Simulation summary

Q: What does r2SCAN+rVV10 give for a (30-1)-oriented Cd2Si2SbAs3 surface (space group C2, no. 5)?
A: The surface energy is 0.7 J m⁻².

Task: estimate the r2SCAN result for the (113) surface of Sc2CoGa8 (space group P4/mmm) (no spin).
Answer: surface energy 1.1 J m⁻²

Task: estimate the r2SCAN result for a (11-21)-oriented LuFe4B surface (space group P6/mmm, no. 191).
Answer: surface energy 2.5 J m⁻²

Task: estimate the r2SCAN+rVV10 result for the (010) surface of Cu2SiTe3 (space group Cc).
Answer: surface energy 0.5 J m⁻²